Computed values

Within GW (G₀W₀@r²SCAN), Ag<sub>3</sub>SbSe<sub>3</sub> [R3c, rhombohedral] (lattice fixed to that of Ag<sub>3</sub>SbS<sub>3</sub>) is found to have a calculated band gap of 0.82 eV. Within LDA, AuB<sub>3</sub> [P-6m2, hexagonal] (lattice fixed to that of IrB<sub>3</sub>) is found to have a calculated band gap of 0.00 eV. BaYZn<sub>2</sub>Ge<sub>2</sub> [P-3m1, trigonal] (lattice fixed to that of BaCaZn<sub>2</sub>Ge<sub>2</sub>) was studied in vdW-DF3-opt2, where its calculated band gap equals 0.00 eV. CaVZnF<sub>6</sub> [P312, trigonal] (biaxially strained by +1.2% in the (0001) plane) was studied in HSE06, where its calculated band gap equals 2.91 eV.